First-principles data

| crystal | case | functional | remark | result |
|---|---|---|---|---|
| amorphous indium-zinc oxide (1:2 In:Zn) | Zn atom (neighbours O at 1.94, 1.98, 2.00 and 2.05 Å; H at 1.77 Å; nearest metal Zn at 2.71 Å; 1.77 Å from the defect) at interstitial H (charge 0; as H on metal; nearest metals Zn at 1.8 Å, Zn at 1.8 Å, Zn at 1.9 Å, Zn at 2.8 Å and In at 3.2 Å) | HSE06 on r2SCAN geometries | a learned potential made the glass; the isotropic part lacks core polarization; this form is never the stable one in HSE06 | isotropic value of the ⁶⁷Zn hyperfine A tensor -31.9 MHz; smallest-magnitude principal value of the ⁶⁷Zn hyperfine tensor -17.4 MHz; principal ⁶⁷Zn hyperfine coupling constant of intermediate magnitude -34.5 MHz; largest-magnitude principal value of the ⁶⁷Zn hyperfine tensor -43.8 MHz |
| H⁻ production by DEA to gas-phase CHF2CF2 with C2F4 as the neutral fragment | parent molecule: 1,1,2,2-tetrafluoroethyl radical | ωB97M-V//ωB97X-D3(BJ) | not checked against measurements | 0 K thermochemical limit for the reaction 1.31 eV |